{"formula": "Sr4OCl6", "sg": "P63mc", "xc": "r²SCAN and r²SCAN+rVV10", "ε(0)": 7.6}
{"formula": "monoclinic HfSi2O6", "sg": "C2/c", "case": "conduction electrons", "xc": "HSE06 + SOC", "remark": "The electrons are so heavy that they may hop rather than move in bands, which the calculation assumes", "300 K Seebeck coefficient when doped to 1e+18 carriers per cubic centimeter [μV K⁻¹]": -751, "300 K Seebeck coefficient when doped to 1e+19 carriers per cubic centimeter [μV K⁻¹]": -553, "300 K Seebeck coefficient when doped to 1e+20 carriers per cubic centimeter [μV K⁻¹]": -355, "300 K Seebeck coefficient when doped to 1e+21 carriers per cubic centimeter [μV K⁻¹]": -160}
{"formula": "orthorhombic Sr2BaAs4", "sg": "Fdd2", "case": "conduction electrons", "xc": "HSE06 + SOC", "900 K Seebeck coefficient when doped to 1e+18 carriers per cubic centimeter [μV K⁻¹]": -596, "900 K Seebeck coefficient when doped to 1e+19 carriers per cubic centimeter [μV K⁻¹]": -425, "900 K Seebeck coefficient when doped to 1e+20 carriers per cubic centimeter [μV K⁻¹]": -238, "900 K Seebeck coefficient when doped to 1e+21 carriers per cubic centimeter [μV K⁻¹]": -97}
{"formula": "tetragonal NbF4", "sg": "I4/mmm", "xc": "r²SCAN+rVV10", "vibrational Helmholtz free energy at 50 K [meV atom⁻¹]": 53, "vibrational Helmholtz free energy at 100 K [meV atom⁻¹]": 50, "vibrational Helmholtz free energy at 200 K [meV atom⁻¹]": 36, "vibrational Helmholtz free energy at 298 K [meV atom⁻¹]": 14, "vibrational Helmholtz free energy at 600 K [meV atom⁻¹]": -94, "vibrational Helmholtz free energy at 1000 K [meV atom⁻¹]": -294}
{"formula": "monoclinic CrPSe3S", "sg": "C2/m", "case": "at 300 K", "xc": "r²SCAN+rVV10", "Λ_median of heat-carrying phonons [nm]": 60, "median phonon group velocity (heat-carrying modes) [km/s]": 2.0, "median phonon lifetime (heat-carrying modes) [ps]": 27}
{"formula": "monoclinic HgC4N2H4Cl2", "sg": "C2/m", "xc": "r²SCAN+rVV10", "remark": "without LO-TO splitting", "top zone-centre optical mode [cm^-1]": 3188}
{"formula": "orthorhombic ordered Mg0.75Cd0.25O", "sg": "Pmn2_1", "case": "conduction electrons", "xc": "HSE06 + SOC", "300 K Seebeck coefficient when doped to 1e+18 carriers per cubic centimeter [μV K⁻¹]": -358, "300 K Seebeck coefficient when doped to 1e+19 carriers per cubic centimeter [μV K⁻¹]": -172, "300 K Seebeck coefficient when doped to 1e+20 carriers per cubic centimeter [μV K⁻¹]": -50}
{"formula": "glaserite-type Na3FeP2O8", "xc": "r²SCAN+U and HSE06", "strongest IR peak position [cm^-1]": 1013, "intensity of the strongest infrared line [km/mol]": 1599, "infrared intensity sum [km/mol]": 10098, "maximum polar-mode LO frequency ω_LO [cm^-1]": 1180}
{"formula": "rock-salt SnS", "case": "conduction electrons", "xc": "HSE06 + SOC", "maximum S²σ/τ at 300 K [×10¹⁰ W/(m K² s)]": 19, "maximum S²σ/τ at 600 K [×10¹⁰ W/(m K² s)]": 34, "maximum S²σ/τ at 900 K [×10¹⁰ W/(m K² s)]": 58}
{"formula": "Pd(AsF6)2", "sg": "P-1", "xc": "r²SCAN+rVV10 and HSE06", "maximum polar-mode LO frequency ω_LO [cm^-1]": 786}
{"formula": "C16H24AgKN4O12", "sg": "I4/m", "case": "electrons", "xc": "r²SCAN + SOC", "remark": "The electrons are so heavy that they may hop rather than move in bands, which the calculation assumes", "600 K Seebeck coefficient when doped to 1e+18 carriers per cubic centimeter [μV K⁻¹]": -708, "600 K Seebeck coefficient when doped to 1e+19 carriers per cubic centimeter [μV K⁻¹]": -510, "600 K Seebeck coefficient when doped to 1e+20 carriers per cubic centimeter [μV K⁻¹]": -309, "600 K Seebeck coefficient when doped to 1e+21 carriers per cubic centimeter [μV K⁻¹]": -87}
{"formula": "tetragonal ZrAg4Se4", "sg": "I-42m", "case": "p-type transport", "xc": "HSE06 + SOC", "900 K Seebeck coefficient when doped to 1e+18 carriers per cubic centimeter [μV K⁻¹]": 746, "900 K Seebeck coefficient when doped to 1e+19 carriers per cubic centimeter [μV K⁻¹]": 548, "900 K Seebeck coefficient when doped to 1e+20 carriers per cubic centimeter [μV K⁻¹]": 352, "900 K Seebeck coefficient when doped to 1e+21 carriers per cubic centimeter [μV K⁻¹]": 166}
{"formula": "InAsS3", "sg": "Pnma", "xc": "r²SCAN and r²SCAN+rVV10", "maximum polar-mode LO frequency ω_LO [cm^-1]": 366}
{"formula": "cubic BaB6", "sg": "Pm-3m", "case": "conduction electrons", "xc": "r²SCAN + SOC", "remark": "The undoped crystal's own electrons and holes change the coefficient by 10 μV/K or more up to 10¹⁹ per cm³ at 300 K, up to 10²⁰ at 600 K and up to 10²⁰ at 900 K, and the second set's often at heavier doping and lower temperature too. Those values hang on the gap, and on giving electrons and holes the same relaxation time. r2SCAN usually makes a gap too narrow. HSE06 gives these bands a gap of 0.40 eV", "maximum S²σ/τ at 300 K [×10¹⁰ W/(m K² s)]": 6.4, "maximum S²σ/τ at 600 K [×10¹⁰ W/(m K² s)]": 17, "maximum S²σ/τ at 900 K [×10¹⁰ W/(m K² s)]": 31}
{"formula": "oP10-CrB4", "xc": "DFT (r2SCAN)", "thermal pressure coefficient along the a axis at 300 K [MPa/K]": 4.3, "b-axis thermal pressure coefficient at 300 K [MPa/K]": 4.0, "c-axis thermal pressure coefficient at 300 K [MPa/K]": 3.8}
{"formula": "orthorhombic NiNbAs", "sg": "Pnma", "xc": "r²SCAN + SOC", "remark": "The undoped crystal's own electrons and holes change the coefficient by 10 μV/K or more up to 10²¹ per cm³ at 300 K, up to 10²¹ at 600 K and up to 10²¹ at 900 K, and the second set's often at heavier doping and lower temperature too. Those values, of which some even have their sign reversed, hang on the overlap, and on giving electrons and holes the same relaxation time. r2SCAN can close a real gap. HSE06 gives these bands no gap", "relaxation-time-normalized electrical conductivity of the undoped crystal parallel to the a axis at 300 K [×10¹⁸ per Ω m s]": 78, "relaxation-time-normalized electrical conductivity of the undoped crystal parallel to the a axis at 600 K [×10¹⁸ per Ω m s]": 96, "relaxation-time-normalized electrical conductivity of the undoped crystal parallel to the a axis at 900 K [×10¹⁸ per Ω m s]": 120, "ratio of b-axis electrical conductivity to relaxation time at 300 K without doping [×10¹⁸ per Ω m s]": 70, "ratio of b-axis electrical conductivity to relaxation time at 600 K without doping [×10¹⁸ per Ω m s]": 84, "ratio of b-axis electrical conductivity to relaxation time at 900 K without doping [×10¹⁸ per Ω m s]": 99}